First-principles data

Calculations on an O atom (bonded to 3 In and 1 Ga; to 3 In without the defect; 3.58 Å from the defect) at an O vacancy (charge 0; the missing O was bonded to 2 In and 1 Zn; nearest metals In at 1.6 Å, In at 1.7 Å, Zn at 2.2 Å, Ga at 3.2 Å and Zn at 3.3 Å) in amorphous InGaZnO4 of low density (5.24 g/cm³) with LAK on r2SCAN geometries (remark: such values missed their lab check; a learned potential made the glass) yield a ¹⁷O C_Q of 1.74 MHz.